| Compound | Space group | Theory | Calculated band gap [eV] |
|---|---|---|---|
| HgInSe | P-6m2 | DFT-PBEsol | 0.00 |